| compound | space group | system | theory | remark | energy of formation [eV] |
|---|---|---|---|---|---|
| MnFeNi6 | Fm-3m, no. 225 | neutral antisite Fe on the Mn sublattice (FeMn), vs. pure elements, 32 atoms/cell | SevenNet-l3i5 (machine-learned potential) | - | 0.06 |
| YB6 | Pm-3m, no. 221 | neutral vacant B site (VB), Y-rich case, periodic cell with 28 atoms | DFT (r2SCAN) | - | 2.39 |
| c-BAs | - | neutral vacant B site (VB), B-rich case, periodic cell with 54 atoms | DFT (PBEsol) | doubtful: it includes the strain energy of another functional's geometry | 2.10 |
| GaAl2PAs2 | P3m1 | neutral As-on-Ga antisite, 24-atom cell, from the pure elements | PET-OMat-S (machine-learned potential) | - | 1.89 |
| GeSi5C6 | P3m1 | neutral C-on-Ge antisite, 48-atom cell, from the pure elements | MACE-MPA-0 (machine-learned potential) | - | 2.27 |
| GaP | R-3m, no. 166 | neutral antisite Ga on the P sublattice (GaP), 28-atom supercell at +0.75% equibiaxial strain parallel to (0001), Ga-rich growth conditions | optB88-vdW | doubtful: it includes the strain energy of another functional's geometry | 1.23 |
| ordered Sn0.2Si0.8C | P3m1, no. 156 | neutral vacant Si site (VSi) (site 2 of 4), vs. pure elements, 40 atoms/cell | DFT (PBEsol) | - | 6.95 |
| rock salt AgCl | - | neutral Ag self-interstitial (Ag_i), Ag-rich case, periodic cell with 32 atoms | DFT (PBEsol) | - | 1.43 |
| stishovite (SiO2) | P42/mnm, no. 136 | neutral vacant O site (VO), O-rich case, periodic cell with 24 atoms | DFT (r2SCAN) | doubtful: it includes the strain energy of another functional's geometry | 7.02 |
| ordered Al0.5Ga0.5N | R-3m, no. 166 | neutral antisite Al on the Ga sublattice (AlGa), vs. pure elements, 28 atoms/cell | MACE-MPA-0 (machine-learned potential) | - | -2.49 |
| LiH | Fm-3m, no. 225 | neutral vacant Li site (VLi), Li-rich case, periodic cell with 54 atoms | DFT (PBEsol) | - | 3.12 |
| TaWN2 | Pmm2, no. 25 | neutral antisite Ta on the W sublattice (TaW), vs. pure elements, 32 atoms/cell | DFT (PBE) | doubtful: it includes the strain energy of another functional's geometry | -2.15 |
| IrCoGeSi | P21, no. 4 | neutral antisite Ge on the Si sublattice (GeSi), vs. pure elements, 32 atoms/cell | DFT (PBEsol) | - | 0.76 |
| Cd3SeTe2 | C2, no. 5 | neutral vacant Te site (VTe), vs. pure elements, 24 atoms/cell | DFT (PBEsol) | - | 2.18 |
| GaBN2 | P3m1, no. 156 | neutral vacant B site (VB), vs. pure elements, 36 atoms/cell | DFT (r2SCAN) | - | 6.12 |
| Ti2Ga | P63/mmc | neutral Ti vacancy (11-fold site), 36-atom cell, Ti-rich | MACE-MPA-0 (machine-learned potential) | - | 1.70 |